Computed values

orthorhombic GdRhSb (#62); r²SCAN; negative of the reaction energy for N2 uptake: 2.78 eV per molecule; N2 mass uptake (step 1): 3.7 %
hexagonal YPt2Sn (#194); r²SCAN; negative of the reaction energy for N2 uptake: 2.71 eV per molecule; N2 mass uptake (step 1): 1.6 %
half-Heusler lanthanum platinum bismuthide; r²SCAN; negative of the reaction energy for N2 uptake: 0.86 eV per molecule; N2 mass uptake (step 1): 2.6 %
tetragonal CaNi2Ge2 (#139); r²SCAN+rVV10; negative of the reaction energy for N2 uptake: 1.65 eV per molecule